Ca2YAu2AgIn3 (Amm2), (010) surface, 13.5 Å film by DFT-r2SCAN -> calculated bandgap 0.0 eV
CdTlSb, (010) thin film, ~10 Å thick, outermost Tl replaced by Hg by HISS+SOC -> calculated bandgap 0.0 eV
Ba3Sr2CaO6 (P-62m) by optB88-vdW -> calculated bandgap 2.7 eV
Sr6RhGa2 (P-62m), (10-10) surface, 7.6 Å film by r²SCAN+SOC -> calculated bandgap 0.0 eV
Ta3Zn2N (P4132), (001) surface, 5.2 Å film by DFT-PBEsol -> calculated bandgap 0.0 eV
(100)-oriented Bi2Co2TaSc surface (Pmn21), slab thickness = 8.6 Å by HISS+SOC -> calculated bandgap 0.7 eV
AlPt2Mg (I4/mmm) by HSE03+SOC -> calculated bandgap 0.0 eV
Ga2Al4PN5 (C2) by optB88-vdW -> calculated bandgap 0.2 eV
InSbSe (Cm), freestanding sheet, 1L by HSE06+D3 -> calculated bandgap 2.0 eV
(100)-oriented ScAsTe surface (P4/nmm), slab thickness = 7.8 Å by DFT-HSE06 -> calculated bandgap 0.0 eV
Ta3Nb4Rh (P4/mmm), (110) surface, 6.9 Å film by DFT-HSE06 -> calculated bandgap 0.0 eV
BiTlRbCs, (010) thin film, thickness ≈ 9 Å, indices referred to the ordered cell, Na substituted for the outermost Rb by TM (remark: doubtful: the gap is so narrow that the bands may be crossed or inverted) -> calculated bandgap 0.1 eV
(100)-oriented InAu4Si surface (P-1), slab thickness = 8.9 Å by DFT-HSE06 -> calculated bandgap 0.0 eV
Mo4BSi (P4/mcc) by DFT (LDA) -> calculated bandgap 0.0 eV
Sn3AuBa (I4mm) by DFT-HSE06 -> calculated bandgap 0.0 eV
In2Ir2Sr (I4/mmm) by DFT (LDA) -> calculated bandgap 0.0 eV